Computed values

Within transition-state theory on rev-vdW-DF2//r²SCAN+rVV10, the etch step (*Si)3SiCl + Cl2(g) → (*Si)2SiCl2 + *SiCl (Cl2 breaking the Si-Si back bond) on Si(111) with a full layer of H, one on each top Si atom (surface area of 1.15 nm² per cell) (remark: r2SCAN+rVV10 missed its lab check on barriers; a lower path may exist) is found to have a log10 of the rate in s⁻¹ at which a free site reacts over the barrier with the gas at 1 Torr, 25 °C of -9.2, a log10 of the rate in s⁻¹ at which a free site reacts over the barrier with the gas at 1 Torr, 250 °C of -4.2, a log10 of the rate in s⁻¹ at which a free site reacts over the barrier with the gas at 1 Torr, 600 °C of -1.4, a log10 of the first-order rate constant in s⁻¹ for reaction of the adsorbed reactant at 25 °C of -3.0, a log10 of the first-order rate constant in s⁻¹ for reaction of the adsorbed reactant at 250 °C of 3.5 and a log10 of the first-order rate constant in s⁻¹ for reaction of the adsorbed reactant at 600 °C of 6.9.

Within transition-state theory on r²SCAN+rVV10, the reaction O-H* + Si2Cl6 → O-Si(SiCl3)Cl2* + HCl (first ligand exchange; SiCl3 = trichlorosilyl) on amorphous SiO$_{2}$ with an areal OH density of 4.1 groups/nm² (A = 1.45 nm² per surface cell) (remark: this method missed its lab check on barriers; one patch of a glass that a learned potential made) is found to have a decadic logarithm of the rate per available site in 1/s, from the gas phase over the barrier, at 1 Torr and 100 °C of -2.5, a decadic logarithm of the rate per available site in 1/s, from the gas phase over the barrier, at 1 Torr and 200 °C of -2.2, a decadic logarithm of the rate per available site in 1/s, from the gas phase over the barrier, at 1 Torr and 300 °C of -1.9, a decadic logarithm of the rate per available site in 1/s, from the gas phase over the barrier, at 1 Torr and 400 °C of -1.7, a log₁₀ of the first-order rate constant for reaction from the adsorbed state, in s⁻¹, at 100 °C of 0.1 and a log₁₀ of the first-order rate constant for reaction from the adsorbed state, in s⁻¹, at 200 °C of 2.5.